bare Mo(110), reaction Mo(NtBu)2(NMe2)2 → Mo(NtBu)2(NMe2)* + NMe2* (Mo(NtBu)2(NMe2)2 = bis(tert-butylimido)bis(dimethylamido)molybdenum) at a full inhibitor layer of acetic acid (bound by AcOH → C2H3O* + O* + ½ H2; 3.9 per nm²), 1.54 nm² cell, gas at 10 Pa by transition-state theory on rev-vdW-DF2//r2SCAN+rVV10 (remark: not checked against measurements; from a constrained structure, not a true saddle; the product can fall back, so it assumes a further step that takes 1 s; with estimated vibrations) → log10 of the net rate per site in s⁻¹ at 150 °C, ignoring competing reactions -29.0, log10 of the net rate per site in s⁻¹ at 250 °C, ignoring competing reactions -27.2, log10 of the net rate per site in s⁻¹ at 350 °C, ignoring competing reactions -26.0
Cu (copper) [#225], freestanding 1.24 nm (111) film, 6 atomic layers, with 9 O atoms/nm² adsorbed in an ordered layer on the top face, 300 K, current along [10-1], by projection on atomic spheres by r2SCAN meta-GGA (remark: magnetic here, unlike the bulk, perhaps spuriously; functionals differ widely on its moments) → fraction of the ballistic conductance carried by layer 6 from the top 16.1 %
gaseous Te(OH)(OiPr), name: hydroxo(isopropoxo)tellurium by r2SCAN-D4//ωB97X-D3(BJ) (remark: not checked against measurements) → first vertical ionization energy 8.07 eV, adiabatic ionization potential 7.72 eV, AEA 1.27 eV, negative-ion vertical detachment energy 2.55 eV
Ti diffusion along the Σ9 (114)[1-10] symmetric tilt grain boundary in bcc W by DFT (PBEsol) (remark: the same calculation in r2SCAN missed its lab check) → energy of the segregated solute minus that at its most stable site in bulk W -0.37 eV
Au–Tl pair (neutral atoms, isolated), lowest electronic state found, relative to the separate atoms by scalar-relativistic ωB97M-V (remark: not checked against measurements) → pair interaction energy at an interatomic distance of 1 Å 391.9 eV, pair interaction energy at an interatomic distance of 1.1 Å 252.7 eV
*MoO(NH3)Cl → *MoO(HCl)(NH2) on β-Mo2N(001) (Mo/N termination) by r2SCAN+rVV10//rev-vdW-DF2 (remark: this method puts whole depositions too far uphill) → surface reaction energy ΔE, each adsorbate in its own cell 2.30 eV
CaZnGe [#194], r2SCAN structure by LAK + Boltzmann transport with a constant mean free path (remark: not checked against measurements; its Fermi surface is small, so slight doping could change this greatly) → orbital magnetoresistance with the field perpendicular to the current (three-axis average, field × mean free path = 100 T nm) 2.7 %, orbital magnetoresistance with the field perpendicular to the current (three-axis average, field × mean free path = 1000 T nm) 160 %, ordinary (orbital) longitudinal magnetoresistance averaged over three axes at a field–mean-free-path product of 100 T nm 0.21 %, ordinary (orbital) longitudinal magnetoresistance averaged over three axes at a field–mean-free-path product of 1000 T nm 3.4 %
gas-phase reaction LiEt → LiH + C2H4 by transition-state theory on ωB97M-V//PBE0-D3(BJ) (remark: not checked against measurements; the saddle lies below the separated products) → decadic logarithm of k∞ in s⁻¹ at a temperature of 200 °C 4.1, decadic logarithm of k∞ in s⁻¹ at a temperature of 300 °C 5.6, decadic logarithm of k∞ in s⁻¹ at a temperature of 400 °C 6.7
reaction HiPr-amd* → iPr-amd* + H* on Ni-terminated δ-Ni2Si(100) (axes b < a < c), HiPr-amd: N,N'-diisopropylacetamidine, iPr-amd: N,N'-diisopropylacetamidinate by rev-vdW-DF2 (remark: this method missed its lab check) → transition-state energy relative to the adsorbed reactant 1.13 eV, transition-state energy relative to the gas-phase reactant -0.88 eV
cleavage of the Si–Sn bond by HF in water for the SiH3-SnH3 cluster model of SiGeSn, 3 further explicit waters, etchant at 1 mol/L, associative path by ωB97M-V/C-PCM//B3LYP-D4 (remark: this method missed its lab check) → relative Gibbs energy of the pre-reactive complex (25 °C, separated reactants as zero) 43.3 kJ/mol, ΔG(separated reactants → TS1) for Si-F formation with 2 H transfers at 25 °C 72.5 kJ/mol, ΔG of the first intermediate (adduct) vs. separated reactants at 25 °C 72.9 kJ/mol, Gibbs free energy change at 25 °C from the separated reactants to the second intermediate, with the bond broken and a new group bonded to the central atom 69.6 kJ/mol, free energy of the third transition state (2 hydrogen transfers) relative to the isolated reactants at 25 °C 65.9 kJ/mol, ΔG_PC relative to isolated reactants (T = 25 °C) -32.8 kJ/mol
a-SiO2 (4.1 OH/nm²), Mo(CO)6 adsorbed on a full inhibitor layer of 1,2,4-triazole (bound by triazole + OH* → C2H2N3* + H2O; 3.4 per nm²), 1.45 nm² cell by HSE06-D3(BJ)//r2SCAN+rVV10 (remark: not checked against measurements; one patch of a glass that a learned potential made; the slab has a lower form) → molecular ΔE_ads (negative for binding) -0.63 eV
t-phase Hf0.5Zr0.5O2 (P42/nmc) doped with 3.12% Ta (cation-site basis) and 1.56% N (anion-site basis), stress-free, one quasi-random Zr16Hf15TaO63N cell by DFT (PBEsol) (remark: the same calculation in r2SCAN+rVV10 missed its lab check; functionals disagree widely) → average low-frequency dielectric constant at constant strain 69.5, smallest principal value of ε_r^S (static) 19.5, ε_2^S (static, ε_1^S ≤ ε_2^S ≤ ε_3^S, principal values) 84.6, largest eigenvalue of the static dielectric tensor at fixed strain 104.5
Cl on Sb's site in free-standing monolayer antimonene (buckled honeycomb) by rev-vdW-DF2 → most stable charge state for E_F at midgap 0.00 e
HF on hydroxylated β-Ga2O3(010) with 5.8 nm⁻² terminal and 5.8 nm⁻² bridging OH, coverage 0.73 per nm², reacted: split into F (on Ga) and OH2 (with OH from the surface, unbound), 1 F-H bond opened by r2SCAN+rVV10 (remark: not checked against measurements; other products may be lower) → adsorption energy of the reacted state relative to the gas-phase molecule (negative if exothermic) -1.23 eV
model 2 of the SiO2/Si3N4 interface, N atom (bonded to 3 Si at 1.69 to 1.97 Å; 2.0 Å from the defect's centre; 0.6 Å into the amorphous Si3N4 from the interface) at a Si dangling bond (backed by three N) (charge -1; 2.5 Å into the amorphous Si3N4 from the interface) in a stack by r2SCAN ΔSCF on HSE06 geometries (remark: atoms' shifts narrowly missed their lab check; one small model of the interface) → N 1s core-level shift relative to the same atom in the defect-free structure -1.61 eV
wurtzite AlN doped with 27.1% Sc on the cation sites, (0001) film at 0% biaxial strain, one quasi-random Al35Sc13N48 cell by DFT (PBEsol) (remark: not checked against measurements) → static k value perpendicular to the c-axis at fixed strain 9.68, static dielectric constant parallel to c at constant strain, ε_∥^S 12.91